Calculated properties

Within r2SCAN, NiPd5Zn2 [Pmmm] is found to have an E_f of -0.32 eV/atom. monoclinic thallium lutetium tungsten oxide (TlLuW2O8) [#15] was studied in r2SCAN, where its calculated density equals 9.27 g/cm³, its formation energy with respect to competing phases equals -34 meV per atom and its cohesion energy equals 6.33 eV/atom. orthorhombic S2 Sc5 Se6 (001) [#71] was studied in r2SCAN+rVV10, where its γ_surf equals 0.52 J/m². hexagonal tantalum rhenium carbide (TaRe2C2) [#194] was studied in r2SCAN, where its shear modulus G equals 220 GPa and its Young's modulus of elasticity equals 552 GPa.